Simulation summary

HT-clinoenstatite MgSiO₃, at 2.5 GPa / DFT (PBEsol) / computed minimum direct energy gap 4.838 eV; vs observed: MgSiO3 (enstatite, Pbca) at ambient pressure: band gap 8.8 eV (300 K, normal-incidence specular reflectance)
H₂CdGeO₄ [Pm, #6], biaxially strained by -3% in the (001) plane, cell otherwise fixed / DFT (PBEsol) / CBM effective mass 0.28 m_e